Simulation summary

formula & symmetry & case & theory & remark & result \\
\hline
one additional H atom incorporated in an amorphous TiSi matrix & - & in one cell, at the highest saddle of the easiest endless path, with nearby atoms Si 1.70, Ti 1.80, Ti 1.84 Å away & DFT (r2SCAN) & a learned potential made the glass & Bader atomic charge q(H) -0.75 e; approximate partial volume of H 1.4 Å³; greatest distance moved by a host atom (one of the silicon atoms) 0.49 Å \\
amorphous phase of In-Ga-Zn-O with 3:1:1 cation stoichiometry & - & O atom (of a hydroxyl; neighbours In at 2.25 Å (which has 6 O), In at 2.37 Å (6 O); H at 0.968 Å; 0.97 Å from the defect) at interstitial H (charge -1; as a hydroxyl; nearest metals In at 2.7 Å, In at 2.7 Å, In at 3.0 Å, In at 3.3 Å and In at 3.5 Å) & r2SCAN ΔSCF & a learned potential made the glass; it may ionize in a larger cell; metals trap two of the electrons, and in HSE06 such forms are almost never as stable as charge +1; without the cell's charged background, about 0.2 eV higher per unit of positive charge & O 1s core-level binding energy shift relative to the O average in the defect-free film 0.88 eV \\
gas-phase reaction Sn(tBu)(NMe2)3 + NH3 → Sn(NH2)(NMe2)3 + isobutane & - & - & r2SCAN-D4//PBE0-D3(BJ) & not checked against measurements; the barrier from the reactants' complex may be much higher & enthalpy of activation at 298 K (one step, relative to separated reactants) 165.2 kJ mol⁻¹ \\
gaseous Mo(C2H4)(CO)2 & - & name: dicarbonyl(ethylene)molybdenum & ωB97M-V//ωB97X-D3(BJ) & a ground state's spin is unsure & ΔE for cation relaxation from the neutral equilibrium structure -0.35 eV \\
intermediate in the aqueous oxidation of the Ge-Si bond of GeH2(SiH3)-SiH3 (a cluster model of SiGe) by HO2⁻ & - & 1 further explicit water, etchant at 1 mol/L, multistep oxidation; at this point: with the bond whole & ωB97M-V/SMD//B3LYP-D4 & - & WBI of the Ge–Si bond to the leaving group 0.70; net atomic charge of the germanium centre from intrinsic atomic orbitals -0.13 e; IAO partial charge of the leaving silicon atom 0.72 e \\
surface reaction CH$_{3}$NC(CH$_{3}$)NC_ads → CH$_{2}$NC(CH$_{3}$)NC_ads + H_ads on single-crystal Ru(10$\bar{1}$5) & - & - & rev-vdW-DF2 & this method missed its lab check & energy barrier for the surface reaction from the adsorbed initial state 0.40 eV \\
Ti(NH$_{2}$)Br$_{4}$/TiN(100) with mixed N/Ti termination & - & - & rev-vdW-DF2 & - & total net Bader charge summed over the adsorbate atoms -1.05 e; ΔΦ upon adsorption (1 adsorbate per 1.07 nm²) 2.05 eV; ω$_{max}$ of the adsorbate (harmonic) 3432 cm⁻¹ \\
diamond cubic silicon & Fd$\bar{3}$m & substitutional magnesium atom, charge 0, spin 1, about C3v symmetry & DD-PBE0 on HSE06 geometries & such values missed their lab check; not corrected for spin contamination & spin-spin dipolar zero-field splitting parameter D 436 MHz; magnitude of the transverse zero-field splitting from dipolar spin-spin coupling alone 0.00 MHz \\
dissociation of NbFCl$_{3}$⁻ into NbCl$_{3}$ and F⁻ in the gas phase & - & - & ωB97M-V//ωB97X-D3(BJ) & not checked against measurements & dissociation energy (T = 0 K) 4.63 eV \\
aqueous Ge-O scission with HF$_{2}$⁻ as the etching species (Ge(OH)$_{3}$-OGe(OH)$_{3}$ cluster for GeO$_{2}$) & - & 3 further explicit waters, etchant at 1 mol/L, associative path & ωB97M-V/C-PCM//B3LYP-D4 & this method missed its lab check; the change with temperature is unreliable & log10 of the reaction rate per bond in 1/s from the Eyring equation at 80 °C with 1 M etchant 9.1 \\
wurtzite GaN with Zn on 8.33% of the cation sites and Si on 8.33% of the cation sites & - & (0001) film at 0% biaxial strain, one quasi-random Ga40Zn4Si4N48 cell & DFT (r2SCAN) & not checked against measurements & piezoelectrically stiffened longitudinal sound velocity along the c axis 8.17 km/s \\
3C-SiC & F-43m & N on C's site next to a vacancy of Si, 3C polytype, charge 0, spin 3/2, about C3v symmetry, nucleus: N with 3 Si at 1.78 Å, part of the defect, 3.45 Å from the atom with the most spin & DD-PBE0 on HSE06 geometries & a state with opposed spins is lower; not HSE06's ground state & isotropic ¹⁴N hfcc 3.31 MHz; dipolar hyperfine coupling T of ¹⁴N (A∥ = A$_{iso}$ + 2T) 1.06 MHz; ¹⁴N nuclear quadrupole coupling constant -2.16 MHz; net spin within the atom's Voronoi cell 0.065 electrons \\
bixbyite In2O3 & Ia-3 & Nb on In's site, on the 24d site with 6 O neighbours at a mean 2.19 Å & r2SCAN with HSE06 band edges & a further charge may be stable & highest stable charge q 2 e; lowest value of q among the stable charge states 0.00 e \\
MoF6 adsorbed on Mo(110), with half a layer of O in threefold hollows (2×1) & - & coverage 0.89 per nm², intact & rev-vdW-DF2 & not checked against measurements; partly dissociated, with a bond stretched by over 18%; at best metastable, as a reacted form is lower in r2SCAN+rVV10; a bond of the surface opens & adsorption energy, defined as E(adsorbate/surface) − E(surface) − E(free adsorbate) -1.35 eV \\
InGaZnO4 & P2/m & N on O's site, with its cations ordered, on the O site with 3 In + 1 Zn neighbours at a mean 2.12 Å, net spin 1 μB at charge +4 and 2 μB at charge +3, in a metastable form at charge +3 & HISS & it has rearranged away from the named sites; one charge is never the lowest (negative U); an unsure charge correction & configuration-coordinate difference ΔQ between the q = +4 and q = +3 equilibrium geometries 4.20 amu^½ Å; largest atomic displacement between the +4 and +3 charge states 0.21 Å \\
AlAs (aluminum arsenide) & F$\bar{4}$3m & (111) coherent twin boundary, a rotation twin, under 3% compressive strain along the plane's normal, counting the work against that constant stress & DFT (r2SCAN) & not checked against measurements & planar fault energy 18.2 mJ/m² \\